* stannite copper cadmium germanium selenide: LAK computed smallest direct gap 0.441 eV; vs measured: band gap = 1.2 eV (α, stannite type)